Calculated properties

interstitial O atom in the subsurface layers of the Si/Ti-terminated TiSi(210) slab, axes b < c < a, the most weakly bound atom of an adsorbed layer of 5.1 O atoms/nm² (5 per cell), with the others left on the surface, most stable site 2.15 to 4.3 Å deep by r²SCAN+rVV10 on rescaled rev-vdW-DF2 geometries (remark: the same calculation in rev-vdW-DF2 missed its lab check on pure metals) -> energy referenced to oxygen adsorbed on the surface 2.14 eV
ABC-type thermal Ir ALD on Ir(111) (A = Ir(cod)Cp, B = O₂, C = CH₃OH), doses: 10 Pa for 2 s then 100 Pa for 10 s then 100 Pa for 10 s, with 5 s purges, cod: 1,5-cyclooctadiene by a mean-field microkinetic model on rev-vdW-DF2 (worse than guessing on published processes) (remark: this model missed its lab check; the model has no sink for the precursor's carbon, so any that stays limits growth; no growth of Ir; that may be false, as this functional puts deposition too far uphill) -> net per-cycle Ir growth at 300 °C 0.12 atoms/nm²
the reaction Ru(hfac)(CO)2* → Ru(CO)2* + hfac* on Ru(0001), hfac: hexafluoroacetylacetonate by harmonic transition-state theory on RPBE//rev-vdW-DF2 (remark: a ligand is bound by another atom than usual; the saddle has no imaginary mode on a rigid slab; the barrier may be too low, as DFT didn't follow the whole path) -> log10 of the backward rate constant in site⁻¹ s⁻¹ at 300 °C and unit coverages 9.6
HfSe₂-supported HfSSe layer (S-Hf-Se bottom to top) under the AbC AcB → AbC BaC sliding transition, site order bottom to top, uppercase = anion, coherently strained layers by optB86b-vdW (remark: not checked against measurements; sensitive to the choice of valence shells) -> interlayer binding energy per unit area for the AbC BaC stacking 20.78 meV Å⁻², ΔE_slide out of the AbC BaC stacking configuration 12.86 meV per unit cell, energy barrier per unit area for interlayer sliding away from AbC BaC stacking 1.086 meV Å⁻², ΔE_slide out of the AbC AcB stacking configuration 11.60 meV per unit cell, maximum interlayer shear stress for sliding out of AbC BaC stacking 249 MPa
amorphous GaZnO_x (Ga/Zn = 5/1), O atom (bonded to 2 Ga and 1 Zn; 3.37 Å from the defect) at an O vacancy (charge +2; the missing O was bonded to 3 Ga; nearest metals Ga at 2.0 Å, Ga at 2.2 Å, Ga at 2.2 Å, Ga at 3.1 Å and Ga at 3.6 Å) by r²SCAN (remark: not checked against measurements; a learned potential made the glass; without the cell's charged background, about 0.2 eV higher per unit of positive charge; with the core hole its sign may differ) -> initial-state contribution to the O 1s binding energy shift from the average over O atoms in the defect-free film 0.26 eV, initial-state O 1s core-level shift (CLS) from the same atom's binding energy in the pristine structure 0.32 eV
monoclinic HfO2 (P21/c), Lu on Hf's site next to Zr on Hf's site, charge 0, spin 1/2, about C1 symmetry, nucleus: Hf with 7 O at 2.04 to 2.20 Å, 2.11 Å from the atom with the most spin by HSE (remark: the isotropic part lacks core polarization) -> smallest-magnitude principal value of the ¹⁷⁷Hf hyperfine tensor -18.5 MHz, hafnium-177 hyperfine interaction tensor eigenvalue with the middle absolute value -19.8 MHz, largest-magnitude principal value of the ¹⁷⁷Hf hyperfine tensor -21.5 MHz
Al₇BN₈ (Cm), Sc replacing B (Sc_B), ordered alloy by r²SCAN (remark: this charge state isn't settled; may be far off, from a poor partition) -> Bader charge of the Sc atom in charge state -2 1.88 e
single Hf atom on freestanding 1T-TiS₂ monolayer with one S vacancy in the top S layer, adsorbed state for incidence from below by r²SCAN+rVV10 (remark: this method missed its lab check; the atom pulls one of the sheet's from its place) -> out-of-plane position relative to the sheet center plane -2.44 Å
decomposition of SiCl₄* to SiCl₃* + Cl* over silicon-terminated Mo₃Si(110) with preadsorbed iodine (5.9 atoms/nm²), surface cell area 1.35 nm² by optB88-vdW//rev-vdW-DF2 (remark: the same calculation in rev-vdW-DF2 missed its lab check on clean surfaces' barriers; the layer rearranges into a higher form than its reference, and a lower one may exist; DFT didn't follow the whole path) -> energy barrier for the surface reaction from the adsorbed initial state 2.70 eV, transition-state energy relative to the gas-phase reactant 2.27 eV
amorphous In-Ga oxide (In:Ga = 1:5), Ga atom (bonded to 5 O; 3.19 Å from the defect) at an O vacancy with one H 3.0 Å away (charge -1; as H on metal; the missing O was bonded to 3 Ga; the metals nearest to the vacant site are Ga at 1.4 Å, Ga at 1.7 Å, Ga at 2.2 Å, Ga at 3.5 Å and Ga at 3.5 Å) by LAK on r²SCAN geometries (remark: such values missed their lab check; a learned potential made the glass; metals trap two of the electrons, and in HSE06 such forms are almost never as stable as charge +1; includes a lasting rearrangement of the glass; the sign means little, as η is near 1) -> C_Q (e²qQ/h) of ⁷¹Ga 6.9 MHz
decomposition of adsorbed RhCl(PF₃)₂ to adsorbed RhCl(PF₃) and adsorbed PF₃ on the Rh(100) surface by rev-vdW-DF2 (remark: it probably has a faster way to split) -> stretched Rh-P bond length in the TS geometry (bond breaking) 3.25 Å, ν_imag of the transition state (magnitude, slab frozen) 25 1/cm, Q_ads^TS (Bader, net) -0.35 e, ΔZPE‡ (forward) 0.00 eV
AlClF₂ adsorbate on the Al/Ru-terminated RuAl(110) facet by detailed balance with unit sticking on r²SCAN+rVV10//rev-vdW-DF2 (remark: the same calculation in rev-vdW-DF2 missed its lab check on binding energies; some starts fell apart, so it may be short-lived; the slab's lower magnetic state isn't used) -> common logarithm of the desorption rate coefficient k_des in s⁻¹ at 200 °C -6.5, common logarithm of the desorption rate coefficient k_des in s⁻¹ at 300 °C -2.5, common logarithm of the desorption rate coefficient k_des in s⁻¹ at 400 °C 0.3
gas-phase addition Mo((CH3)3CN)2Cl2 + BH3 → MoH(BH2NC(CH3)3)((CH3)3CN)Cl2 by transition-state theory with Eckart tunneling on PBE0-D3(BJ)//ωB97X-D3(BJ) (remark: not checked against measurements; in ωB97M-V at 300 °C it's limited by collisions, so only an upper bound; overstated, as the saddle lies below the reactants; may be far slower at low pressure) -> log10(k∞/cm³ molecule⁻¹ s⁻¹) at 100 °C -9.2, log10(k∞/cm³ molecule⁻¹ s⁻¹) at 200 °C -9.2, log10(k∞/cm³ molecule⁻¹ s⁻¹) at 300 °C -9.1, log10(k∞/cm³ molecule⁻¹ s⁻¹) at 400 °C -9.1
near-interface dangling-bond defect on a Si atom bonded to three O atoms, in SiO₂ on the polar (0001)/(000-1) surfaces of 4H-SiC, 4.6 Å into the amorphous SiO2 from interface 1, the Si face, (0001), of 4H-SiC against SiO2, total charge 0, reaction: Si-H + H2S → Si-SH + H2 by r²SCAN+rVV10 (remark: one path at one site in one model; an end point may not be fully relaxed; the path dips below its end; the products have a lower arrangement; not checked against measurements) -> relative energy of the final state (zero = neutral passivated site alone + H₂S gas) -0.35 eV
quartz (SiO₂) (P3₂21), B interstitial (Bᵢ), total spin moment of 0 μB in the -1 charge state and 1 μB in the -2 charge state, with a metastable structure in the -2 charge state by HISS (remark: such values missed their lab check) -> photoluminescence linewidth at 0 K for recombination of a valence-band hole with the defect in charge state -2 0.61 eV
reaction W((CH3)3CN)2(N(CH3)2)2* → W((CH3)3CN)(N(CH3)2)2* + (CH3)3CN* on W(110) by harmonic transition-state theory on optB88-vdW//rev-vdW-DF2 (remark: the same calculation in rev-vdW-DF2 missed its lab check on barriers) -> log10 of the forward rate constant in s⁻¹ at 200 °C 8.1, log10 of the forward rate constant in s⁻¹ at 300 °C 9.0, log10 of the forward rate constant in s⁻¹ at 400 °C 9.7, log10 of the backward rate constant in site⁻¹ s⁻¹ at 300 °C and unit coverages -6.0, log10 of the reactive uptake coefficient per gas-surface collision at T = 300 °C 0.0